Computed values

PBE predicts that WMo₆C₇ (tungsten molybdenum carbide) (space group P-6m2) (at 6 GPa) has a volume of 10.3 Å³/atom. In experiments on unstrained SiC (phase not stated), the hole mass is 1 m_e (mean value). PBEsol predicts that 24R-silicon carbide (space group R3m) (+1.5% biaxial strain in the (0001) plane) has a directionally averaged hole effective mass (harmonic mean) of 0.514 m₀, an energy relative to the unstrained structure of 8.289 meV/atom and a direction-averaged in-plane stress σ_ip (positive for tension) of 8.385 GPa. PBEsol gives InGa6AlN8 (space group Cm) (-1.5% uniaxial strain along [100]) a lattice constant a of 21.37 Å, a lattice parameter b of 3.222 Å, a c-axis lattice parameter of 5.584 Å, a density of 5.995 g/cm3, a mean distance to the closest neighbouring atom of 1.935 Å and a minimum distance from Ga to its nearest neighbors of 1.892 Å. LDA gives gamma′-Fe₄C (+3% biaxial strain in the (001) plane) a DOS at E_F of 1.173 states/eV per atom, an electron spin polarization in an energy window around E_F of -70.72 % and a maximum local spin moment of 3.046 μB.